Calculated properties

| Crystal | Space group | System | Functional | Remark | Result |
|---|---|---|---|---|---|
| glassy Ga2O3 | - | reaction Ga-O + NH3 → Ga-NH2 + H-O of one molecule with one Ga-O bond, breaking one 1.79 Å bond picked so that both TS and product lie low in energy, where the target Ga has 4 bonds to O and the outgoing O has 2 to Ga meeting at 103° | transition-state theory on r²SCAN+rVV10 | not checked against measurements; a learned potential made the glass; other bonds change too; may be several orders of magnitude too high; the search is unsure in glasses with a metal; rough, as the saddle's unstable mode wasn't resolved; the attacked bond doesn't fully break; includes a lasting rearrangement of the glass; no tunnelling or back reaction | log10 of the rate in s⁻¹, normalized per bond, at the equilibrium gas loading for 1 bar and 25 °C -0.4 |
| baddeleyite-type hafnium dioxide | - | silicon-silicon pair (Si_Hf–Si_Hf), charge +1, spin 1/2, about C1 symmetry, nucleus: Si with 4 O at 1.65 to 1.71 Å, part of the defect, 3.2 Å from the atom with the most spin | PBEsol on HSE06 geometries | - | N↑ − N↓ in the atom's Voronoi cell 0.000 electrons |
| Ti5Si3 (pentatitanium trisilicide) | P6_3/mcm, No. 193 | sulfur trapped by the silicon vacancy | r²SCAN+rVV10 on rescaled r²SCAN geometries | not checked against measurements | base-10 logarithm of the number of vacancies per host atom needed to bind half of the sulfur atoms at 100 °C -26.4; base-10 logarithm of the number of vacancies per host atom needed to bind half of the sulfur atoms at 400 °C -15.2; base-10 logarithm of the number of vacancies per host atom needed to bind half of the sulfur atoms at 800 °C -10.0 |
| neutral aqueous hydrolysis of In(OH)F(H2O)–OIn(OH)2(H2O) (a cluster mimicking In2O3) at the In–O bond | - | hydrolysis in pure water, 3 additional explicit water molecules | ωB97M-V/SMD//B3LYP-D4 | this method missed its lab check; includes the metal's uptake of water; the metal may hold too few waters; forms with a further bridge, which can be much lower, were left out | TS electronic energy relative to free reactants (In-O bond breaking) -83.5 kJ/mol |
| amorphous In-Ga oxide (In:Ga = 2:1) | - | In atom (neighbours O at 2.07, 2.11 and 2.14 Å; nearest metal Ga at 3.01 Å; 2.21 Å from the defect) with the most spin in its sphere at an O vacancy holding one H (charge 0; as H on metal; the missing O was bonded to 2 In and 2 Ga; nearest metals Ga at 1.9 Å, Ga at 2.1 Å, In at 2.2 Å, In at 2.6 Å and Ga at 3.4 Å) | LAK on r²SCAN geometries | not checked against measurements; a learned potential made the glass; the structure isn't a minimum in HSE06; it may ionize in a larger cell; the isotropic part lacks core polarization; this form is never the stable one in HSE06 | ¹¹⁵In isotropic hyperfine coupling constant 4915 MHz; ¹¹⁵In A-tensor principal value (smallest by absolute value) 4825 MHz; ¹¹⁵In A-tensor principal value (middle by absolute value) 4829 MHz; A_max(¹¹⁵In) (hyperfine principal value of largest magnitude) 5090 MHz |
| the aqueous oxidation of the Ga-P bond of Ga(OH)2(H2O)-PH2 (a cluster model of GaP) by HO2⁻ | - | 3 further explicit waters, etchant at 1 mol/L, multistep oxidation | r²SCAN-D4/SMD//B3LYP-D4 | this method missed its lab check; the change with temperature is unreliable; the metal has fewer neighbors than in many solids, so may react far more easily than its film; the metal may hold too few waters; ωB97M-V's barriers on metals are below measured ones | base-10 logarithm of the per-bond Eyring rate in s⁻¹ at 80 °C and an etchant concentration of 1 mol L⁻¹ 3.7 |
| Ti diffusion along the coincidence interface of Cu(111) with β-Si3N4(0001) | - | matched at 9:1 surface cells, rotated by 0°, Si3N4 strained by -0.3% and -0.3% | RPBE | the same calculation in r2SCAN missed its lab check; an idealized interface | Em of the substitutional Ti–Cu vacancy pair along [-101] 1.07 eV; Em of the substitutional Ti–Cu vacancy pair along [1-21] 1.07 eV |
| AlH2Br adsorbate on D0₂₃-type ZrAl3(110), Al termination | - | - | detailed balance with unit sticking on r²SCAN+rVV10//rev-vdW-DF2 | the same calculation in rev-vdW-DF2 missed its lab check on binding energies | log10(k_des/s⁻¹) at 200 °C -8.2; log10(k_des/s⁻¹) at 300 °C -3.8; log10(k_des/s⁻¹) at 400 °C -0.7 |
| H–Si(110) (one H on each surface Si) | - | ordered monolayer of the alkyne C6H10 (Si-H* + R-C≡CH → Si-CH=CHR*, R = butyl), Γ = 4.79 molecules nm⁻², 2/cell | rev-vdW-DF2 | - | number of gauche torsions along the tails, Ng 0 per cell; ⟨N_bonds⟩ (molecule–surface) 1 per molecule; average C–Si bond length (molecule–surface) 1.88 Å |
| bond scission in adsorbed SiHOCH(CH3)2 yielding SiOCH(CH3)2* + H* on the Si/Ti-terminated (131) plane of the C54 polymorph of TiSi2 (Miller indices for a < b < c) | - | - | RPBE//rev-vdW-DF2 | not checked against measurements | reaction energy with each species adsorbed separately 0.06 eV |
| gas-phase reaction PtF5 → PtF4 + F | - | - | CCSD(T)//PBE0-D3(BJ) | not checked against measurements; spin-orbit coupling is treated only roughly; the program warned about an electronic state | bond dissociation energy at 298 K (as an enthalpy) 126.9 kJ/mol |
| bare Co(0001) | - | surface Co atom (bonded to 9 Co, and to O and C of the adsorbate; 0.1 Å above the adsorbate-free surface's top heavy atom) beside the adsorbed product of the step OMe* → O* + CH3* (earlier: OMe is adsorbed alone), coverage 1.19 per nm² | PBEsol ΔSCF on r²SCAN+rVV10 geometries | its calibration, in a metal, may not carry over; the product may have lower forms; about the mean of a spin-split line | Co 2p3/2 core-level binding energy relative to EF (calibrated against one experimental peak) 778.31 eV |
| first transition state in the aqueous cleavage of the Si-B bond of SiH2(OH)-BH3⁻ (a cluster model of boron-doped silicon) by acid hydrolysis with H3O⁺ | - | 3 further explicit waters, etchant at 1 mol/L, direct path with no adduct; at this point: H transfer | ωB97M-V/SMD//B3LYP-D4 | - | Wiberg bond index of the Si–B bond to the leaving group 0.99; IAO charge on the central Si atom 0.97 e; IAO charge q(B) of the leaving atom -0.57 e |
| interstitial H near the interface of amorphous Al2O3 on bixbyite In2O3(001) | - | 2.6 Å into the bixbyite In2O3 from interface 2, bonded to 1 O at charge +1, bonded to 1 In at charge -1 | hybrid DFT (HSE06) | one site in one model; this method missed its lab check | effective correlation energy U for defect charge q = 0 -3.25 eV |
| a-InGaZnO (In:Ga:Zn = 2:3:1) | - | O atom (bonded to 1 In and 2 Ga; to 2 In and 1 Ga without the defect; 3.00 Å from the defect) at an O vacancy holding two H (charge 0; as two H on metals; the missing O was bonded to 1 In, 2 Ga and 1 Zn; nearest metals Ga at 2.0 Å, Ga at 2.2 Å, In at 2.3 Å, Zn at 2.8 Å and Ga at 3.4 Å) | DFT (r2SCAN) | such values missed their lab check; a learned potential made the glass | ¹⁷O C_Q -3.60 MHz; quadrupolar asymmetry 0.58 |
| diamond-cubic germanium | - | fluorine-indium pair (F_i–In_Ge), ground-state structure at each charge state q | DFT (r2SCAN) | - | lowest principal elastic dipole moment at charge 0 (positive sign: defect expands the lattice) 9.1 eV; middle principal value of the elastic dipole tensor Pij at q = 0 (positive = expands the crystal) 10.1 eV; highest principal component of the elastic dipole tensor, P_max (charge state 0, positive for expansion of the host) 15.6 eV |
| post-reaction complex for the gas-phase ligand metathesis Hf(CH3O)4 + SiH2Cl2 → Hf(CH3O)3Cl + SiH2ClOCH3 | - | total electron spin 0 | PW6B95-D3(BJ)//ωB97X-D3(BJ) | not checked against measurements | H − H(separated reactants) at 298 K -127.4 kJ/mol |
| Si(001)–Si4O5N2 interface | - | Si atom (bonded to 1 H at 1.64 Å and 3 Si at 2.31 to 2.33 Å; bonded to the added H; 6.6 Å into the Si from the interface) at interstitial H (charge +1; 5.4 Å into the Si from the interface) in a stack | hybrid DFT (HSE06) | one small model of the interface | ground-state IAO charge of Si 0.22 e |
| isolated Au atom on a single WS2 layer | - | - | transition-state theory on r²SCAN+rVV10 | this method missed its lab check on barriers; the prefactor is assumed, and may be tenfold off; only a scale, as the barrier is under 3 kT | jump rate per path along the easiest diffusion direction at 250 °C 1.1e+12 s⁻¹; jump rate per path along the easiest diffusion direction at 400 °C 2.4e+12 s⁻¹ |
| a-InGaZnO (In:Ga:Zn = 1:1:2) | - | O atom (bonded to 2 Ga and 1 Zn; 2.84 Å from the defect) at interstitial H (charge +1; as a hydroxyl; nearest metals Zn at 2.5 Å, Zn at 2.5 Å, In at 2.7 Å, In at 2.7 Å and In at 2.7 Å) | LAK on r²SCAN geometries | such values missed their lab check; a learned potential made the glass; includes a lasting rearrangement of the glass | ¹⁷O C_Q 4.27 MHz |
| BN (boron nitride) | F-43m, No. 216 | boron-site magnesium (Mg_B), charge 0, spin 1/2, about C3v symmetry, nucleus: N with 3 B at 1.53 Å and 1 Mg at 1.87 Å, with the most spin | PBEsol on HSE06 geometries | - | isotropic hyperfine parameter A_iso of ¹⁴N 8.39 MHz; ¹⁴N dipolar HFCC A_dip (A∥ = A_iso + 2A_dip) 14.1 MHz; quadrupolar coupling constant CQ for nitrogen-14 -0.83 MHz; N↑ − N↓ in the atom's Voronoi cell 0.252 electrons |
| the gas-phase reaction Cr(CO)5(NCMe) → Cr(CO)4(NCMe) + CO | - | NCMe: acetonitrile | a collision-limit estimate on ωB97M-V//PBE0-D3(BJ) | not checked against measurements | maximum possible log10 k∞ at 200 °C, k∞ in s⁻¹ 2.8; maximum possible log10 k∞ at 300 °C, k∞ in s⁻¹ 5.6; maximum possible log10 k∞ at 400 °C, k∞ in s⁻¹ 7.5 |
| a shorted capacitor of wurtzite Ga0.67Sc0.33N (0001) between Pd(111) electrodes | - | 8 cation planes thick, ordered alloy with zigzag chains of the rarer cation, fcc Pd strained to fit the film, abrupt single-domain model | LDA on r²SCAN+rVV10 geometries | the same calculation in r2SCAN+rVV10 missed its lab check; includes any change in the interface's bonding | Φn(P away from electrode) − Φn(P toward electrode) 0.16 eV |
| Cu2O | Pn-3m | Ca migration by the interstitial mechanism, path: the lowest for long-range travel, charge +2 | DFT (PBEsol) | not checked against measurements | activation energy for migration 0.18 eV |
| solute Mg at the Σ11 (113) [1-10] symmetric tilt boundary of a bcc Mo bicrystal | - | Mo-site substitution, solute areal density 3.04 nm⁻² | r²SCAN + Landauer transport | this method missed its lab check on pure metals' clean boundaries; may not be converged | RA_doped − RA_clean 0.207 fΩ m²; RA product 1.07 fΩ m²; R̄ 56.5 %; Landauer conductance per unit area 0.5307 ×10¹⁵ S/m² |
| wurtzite aluminium nitride | P6_3mc, No. 186 | oxygen-oxygen pair (O_N–O_N), charge +1, spin 1/2, about Cs symmetry, nucleus: Al with 4 N at 1.88 to 1.90 Å, 3.12 Å from the atom with the most spin | DD-PBE0 on HSE06 geometries | this charge is never the stable one | ²⁷Al CQ 1.54 MHz; N↑ − N↓ in the atom's Voronoi cell 0.010 electrons |
| Ge dangling bond with three Ge back-bonds in the near-interface region of Ge(001) covered by HfO2 | - | 0.6 Å into the Ge from interface 1, the upper (001) face of Ge against HfO2, total charge 0, reaction: Ge-H → H in one of that atom's back bonds | hybrid DFT (HSE06) | one path at one site in one model; the bonds that change differ from those named; not checked against measurements | energy of the transition state relative to the final state 0.14 eV |
| otherwise H-covered Si(001)-2×1 | - | reaction F* + H* → HF(g) (recombinative desorption) at facing atoms of two dimer rows (Si-F and Ge-H), 2.36 nm² cell | HSE06-D3(BJ)//r²SCAN+rVV10 with a ωB97M-V cluster correction | not checked against measurements; a state with two lone dangling bonds may have a lower, spin-polarized form | reaction energy excluding product desorption 3.04 eV |
| ordered Hf0.5Zr0.5O2 | Pc, No. 7 | strontium-strontium pair (Sr_Hf–Sr_Hf), polar orthorhombic phase, Hf and Zr in alternate (001) planes, charge -1, spin 1/2, about C1 symmetry, nucleus: Sr with 8 O at 2.22 to 2.70 Å, part of the defect, 2.28 Å from the atom with the most spin | hybrid DFT (HSE06) | this charge is never the stable one; the sign means little, as η is near 1 | ⁸⁷Sr QCC (eQV_zz/h) 50.8 MHz; η_EFG 0.95 |
| Hf0.25Zr0.75O2 (polar orthorhombic Pca2₁) doped with La on 6.25% of the cation sublattice and charge-balanced by vacancies on 1.56% of O sites | - | σ = 0, Zr23Hf7La2O63 SQS (one configuration), monodomain, direction 1 = longest axis, direction 3 = +P defined from the fluorite structure | r²SCAN+rVV10 | not checked against measurements | C11 349 GPa; C22 355 GPa; C33 356 GPa; C23 121 GPa; C13 108 GPa; C12 136 GPa |
| reaction 5 MoH2Cp2(g) + 3 SiH4(g) → Mo5Si3(s) + 10 CpH(g) + 6 H2(g) | - | - | rev-vdW-DF2 | this method missed its lab check, putting depositions too far uphill | reaction energy (electronic) -2.61 eV; reaction Gibbs energy at 200 °C with all gaseous species at partial pressures of 1 bar -8.14 eV; reaction Gibbs energy at 300 °C with all gaseous species at partial pressures of 1 bar -9.33 eV; reaction Gibbs energy at 400 °C with all gaseous species at partial pressures of 1 bar -10.50 eV |
| the reaction (CH3)2NNH2* → CH3N(CH2)NH2* + H* on Ir(111) precovered with 2.5 Me-amd per nm² | - | 1.61 nm² cell, Me-amd: N,N'-dimethylacetamidinate | RPBE//rev-vdW-DF2 | the clean surface's cell may differ in width | ETS(covered) − ETS(clean), both relative to the gas phase 1.43 eV |